Computed values

[DFT (r2SCAN)] BaNi2SnSb [P4/nmm], magnesium dopant on a tin site (Mg_{Sn}), 10% Mg: lattice constant a = 4.549 Å, lattice constant c = 10.57 Å, mean distance from the doped site to its 4 nearest neighbours = 2.733 Å, change in volume per atom = -0.062 %
[r2SCAN+SOC] Zr2Ir6B [Fm-3m], (111) surface, 9.3 Å film: computed band gap = 0.00 eV
[DFT (r2SCAN)] Sc2Pd3Au4 [C2/m], (100) surface, 8.6 Å film: mean distance to the nearest neighbour = 2.754 Å, distance between the film's outermost nuclei = 7.068 Å, shortest distance between two atoms = 2.684 Å
[rVV10] Hf2Zr2VSe10 [C2/m]: formation energy = -1.14 eV/atom
[hybrid DFT (HSE06)] KNaLaNbO5 [P4/nmm], (100) surface, 8.6 Å film: surface energy = 0.78 J/m2
[PET-OMat-S (machine-learned potential)] Mg6ZrS8 [I4/mmm], P substituting for S (6-fold site), 1 in 16: substitution energy = 2.91 eV
[DFT (r2SCAN)] NbVC [C2/m], (010) surface, 9.0 Å film: mean distance to the nearest neighbour = 2.052 Å, distance between the film's outermost nuclei = 7.618 Å, shortest distance between two atoms = 2.000 Å
[hybrid DFT (HSE06)] PtAg3 [Pm-3m], iron dopant on a platinum site (Fe_{Pt}), 1 in 8 (remark: doubtful: it includes the strain energy of another functional's geometry): substitution energy = 1.37 eV